Simulation summary

Q: What does r2SCAN+rVV10 give for Mg1 N2 Ti1 (P6_3/mmc, no. 194)?
A: The total magnetic moment per atom is 0.00 Bohr magnetons per atom.

Task: estimate the DFT (r2SCAN) result for MgAl2SiO6 (Cmcm).
Answer: total magnetic moment per atom 0.00 Bohr magnetons per atom

Q: What does r2SCAN+rVV10 give for Cd4 In4 Ir1 Li3 Pd4 (Fm-3m, no. 225)?
A: The total magnetic moment per atom is 0.00 Bohr magnetons per atom.

Task: estimate the DFT (r2SCAN) result for Bi4 Cs1 Mo14 (P4/mmm, no. 123).
Answer: total magnetic moment per atom 0.00 Bohr magnetons per atom

Q: What does r2SCAN+rVV10 give for MgZn2TeSe2 (I-4m2)?
A: The total magnetic moment per atom is 0.00 Bohr magnetons per atom.

Q: What does r2SCAN+rVV10 give for full-Heusler Fe2VGa?
A: The total magnetic moment per atom is 0.00 Bohr magnetons per atom.

Q: What does DFT (r2SCAN) give for As2 Fe5 Te2 (C2/m, no. 12)?
A: The total magnetic moment per atom is 1.52 Bohr magnetons per atom.

Task: estimate the DFT (r2SCAN) result for K2 Na3 (P4_2/mnm, no. 136).
Answer: total magnetic moment per atom 0.00 Bohr magnetons per atom

Task: estimate the DFT (r2SCAN) result for Ti6CuHgC3Bi (R3m) (remark: the magnetic order is undecided).
Answer: total magnetic moment per atom 0.07 Bohr magnetons per atom

Q: What does r2SCANh give for Sr16Bi2Zr3Ti11O48 (P1)?
A: The total magnetic moment per atom is 0.00 Bohr magnetons per atom.

Q: What does r2SCAN+U give for Ba1 Fe1 Nd1 O4 (Pnma, no. 62) (remark: 4f moments left out)?
A: The total magnetic moment per atom is 0.00 Bohr magnetons per atom.

Q: What does r2SCAN+rVV10 give for BaSrSb (I4/mmm)?
A: The total magnetic moment per atom is 0.00 Bohr magnetons per atom.